We ran vdW-DF-cx on a vanadium atom occupying a niobium lattice site in hexagonal NbWS4 (P-6m2, No. 187) (1 in every 4 substituted) (remark: doubtful) and found that its total magnetization of the cell is 0.003 μ_B.

We ran PBEsol on a neutral Te-on-Bi antisite in a sheet of Bi2Sb2SeTe5 (20-atom cell) (remark: doubtful) and found that its total magnetization of the cell is 0.097 μ_B and its largest single-site spin moment (m_max) is 0.022 μ_B.

We ran PBE on a neutral Al vacancy in wurtzite AlN (P63mc) (under -1.5% of biaxial strain in the (0001) plane, 36-atom cell) (remark: doubtful) and found that its total magnetization of the cell is 3.001 μ_B.

We ran r2SCAN on the point defect Mg_Cr in monoclinic AgCrZrSe4 (P2/m, No. 10) (1 in every 4 substituted) (remark: doubtful: the moment doesn't fit the electron count, so bands are partly filled on this k-mesh) and found that its total magnetization of the cell is 8.298 μ_B and its largest single-site spin moment (m_max) is 2.887 μ_B.

We ran RPBE on a neutral In-on-Ca antisite in CaIn2As2 (P63/mmc) (30-atom cell) (remark: doubtful: the moment doesn't fit the electron count, so bands are partly filled on this k-mesh) and found that its total magnetization of the cell is 0.505 μ_B and its largest single-site spin moment (m_max) is 0.081 μ_B.

When Sb substituting for Sn (site 2 of 2) in PbSn4Te5 (I4/mmm) (12.5% Sb) is calculated with PBEsol (remark: doubtful), the total magnetization of the cell is 0.261 μ_B and the largest single-site spin moment (m_max) is 0.070 μ_B.

When the neutral point defect V_Sn (site 3 of 3) in orthorhombic HfSn3O8 (Pmmm, No. 47) (periodic cell with 24 atoms) is calculated with LDA, the total magnetization of the cell is 3.959 μ_B and the largest single-site spin moment (m_max) is 0.373 μ_B.

We ran PBE0@PBE on the point defect Sr_Na in elpasolite Cs2NaLaCl6 (Fm-3m, No. 225) (1 in every 4 substituted) (remark: doubtful: differences from other cells or methods may come from unequal k-meshes, smearings or other settings) and found that its total magnetization of the cell is 0.990 μ_B and its largest single-site spin moment (m_max) is 0.078 μ_B.